{"compound": "AlN(101̄0) with all Al on-top sites singly occupied by OH and all N on-top sites by H", "system": "those unreacted N-H bonds that were held in place (5 per cell) around the step O-H* + HfCl4 → O-HfCl3* + HCl, A_cell = 0.9 nm²", "method": "finite-field PBEsol", "remark": "not checked against measurements; each bond is taken as a local mode", "summed infrared intensity of their stretches (before the step, field normal to the surface) [km/mol]": 103}
{"compound": "α-cristobalite SiO2(101) with 4.9 single silanols per nm²", "system": "those unreacted O-H bonds that were held in place (1 per cell) around the step O-MoOCl3* + H → O-MoOCl2* + HCl (earlier: MoOCl4 binds at O-H and loses Cl as HCl), 1.6 nm² cell", "method": "finite-field PBEsol", "remark": "not checked against measurements; the product may have lower forms; each bond is taken as a local mode", "summed infrared intensity of their stretches (after the step, field normal to the surface) [km/mol]": 6}
{"compound": "hydroxylated α-Al₂O₃(0001) (15.3 bridging OH/nm²)", "system": "those unreacted O-H bonds that were held in place (14 per cell) around the step O-H* + MoF6 → O-MoF5* + HF, A_cell = 1.4 nm²", "method": "finite-field PBEsol", "remark": "not checked against measurements; the product may have lower forms; each bond is taken as a local mode", "summed infrared intensity of their stretches (after the step, field normal to the surface) [km/mol]": 88}